Computed values

Calculations on orthorhombic Pb3Te2Se [Imm2, #44] with r2SCAN yield a calculated lowest direct bandgap of 0.95 eV.
Calculations on tetragonal KPbIF4 [I4mm, #107] with r2SCAN yield a net magnetization of 0.0 μB per atom.
With r²SCAN+rVV10 fit to orders, Monte Carlo, we obtain for rhombohedral Mn4As2Te [R-3m, #166] (transition: Néel) a Néel point from a spin-model fit to magnetic orders of 428 K.
Calculations on rhombohedral Cu4TiTe4 [R3m, #160] with r2SCAN yield a volumetric mass density of 6.38 g/cm³, an energy above the convex hull of competing phases of -7 meV/atom and a crystal binding energy relative to isolated atoms of 3.61 eV atom⁻¹.
With r2SCAN, we obtain for monoclinic Ag2MgFe2S5 [Cm, #8] a net magnetization of 0.0 μB per atom.
With PBE, we obtain for Sc2NiPd [Fm-3m] an E_form of -0.7 eV atom⁻¹.
With r2SCAN, we obtain for alpha-MoSi2 [I4/mmm] an E_form of -0.5 eV atom⁻¹. When it is measured, the formation enthalpy is -132 kJ/mol.
With r²SCAN+U, we obtain for monoclinic LiNiFe3O6 [C2, #5] a calculated E_gap of 1.8 eV.
With r2SCAN, we obtain for hexagonal CsKGeF6 [P6_3mc, #186] a V/N of 17 Å³ per atom.
With r²SCANh, we obtain for Y2H4Te [P-3m1] a V/N of 14 Å³ per atom.
With evGW0, we obtain for antifluorite dipotassium monoxide a calculated E_gap of 3.9 eV.
Calculations on AgAuBr4 [C2/c] with r²SCAN+rVV10 yield a volumetric mass density of 6.42 g/cm³, an energy above the convex hull of competing phases of 42 meV/atom and a crystal binding energy relative to isolated atoms of 2.40 eV atom⁻¹.
With r2SCAN, we obtain for monoclinic Ti2CO [C2/m, #12] an E_form of -1.9 eV atom⁻¹.
Calculations on rhombohedral NaBiTe2 [R-3m, #166] with PBE yield a net magnetization of 0.0 μB per atom.
Calculations on monoclinic lanthanum yttriate [Cm, #8] with HSE06 yield a calculated lowest direct bandgap of 5.16 eV.
Calculations on Mn2FeP [I-4] with r2SCAN yield an E_form of -0.3 eV atom⁻¹.